Computed values

compound, symmetry, case, functional, remark, result
AgFrF5, No. 12, -, HSE06, -, calculated E_g 0.0 eV
Bi3SbS2Se4, No. 6, -, HSE06+D3(BJ), -, conduction-band effective mass 0.13 m0
Ni6HfGe6(10-11) surface, No. 191, slab thickness = 3.8 Å, BEEF-vdW, -, density of states N(E) averaged over approximately E_F ± 0.2 eV 1.045 states/eV per atom
Al4Cu3Ru, No. 123, "Vac_{Cu}^{0} defect (site 2 of 3), periodic cell with 32 atoms", r²SCAN, -, density of states N(E) averaged over approximately E_F ± 0.4 eV 0.330 states/eV per atom
Cd2Zn2RhY, No. 44, -, SOGGA, -, formation enthalpy -0.3 eV/atom
W2Ta2Se7Te, No. 6, -, HSE06+D3(BJ), -, formation enthalpy -0.7 eV/atom
AlYMg, No. 157, "Sn_{Al} defect (next to 3 Mg and 6 Y), 1-in-9 replacement", SCAN+rVV10, -, density of states N(E) averaged over approximately E_F ± 0.4 eV 0.392 states/eV per atom
Cu3Ni2Co2, No. 166, "Pt_{Ni} defect, 25% Pt doping", PBEsol+DMFT, -, largest local d moment surviving at long times in the paramagnet 1.089 μB; maximum equal-time d-shell moment 1.690 μB
HfCu2Rb2Te4(110) surface, No. 12, slab thickness = 11.9 Å, HSE06, -, calculated smallest valence-to-conduction band gap at the same k-point 1.291 eV
MnCo2Al, Fm-3m, "(110) surface, 6.0 Å film", r²SCAN, doubtful, work function φ 4.7 eV
PtNiBa2O6, No. 156, -, optB88-vdW, doubtful, directional harmonic mean hole mass ⟨1/m_h*⟩⁻¹ 2.406 m0
ThPb3, -, "(111) film, about 11 Å thick, with In for the outermost Pb", r²SCAN, -, density of states N(E) averaged over approximately E_F ± 0.2 eV 0.731 states/eV per atom
Ni2PtMn, No. 119, "Zn_{Pt} defect, 1-in-8 replacement", r²SCAN, -, density of states N(E) averaged over approximately E_F ± 0.4 eV 0.883 states/eV per atom; electron spin polarization in an energy window around E_F -42.88 %; M_tot per cell 9.666 μB; maximum spin magnetic moment on a single atom 3.840 μB
ordered In0.5Al0.5S(010) surface, No. 46, slab thickness = 4.5 Å, r²SCAN, -, E_vac − E_CBM 3.4 eV
Y3SbO7, No. 63, -, HSE06, -, unit-cell edge length a 7.410 Å; cell length b 10.47 Å; cell length c 7.443 Å
Al5NiTi, No. 123, "Pt_{Ni} defect, 1-in-4 replacement", HSE06, -, density of states N(E) averaged over approximately E_F ± 0.4 eV 0.353 states/eV per atom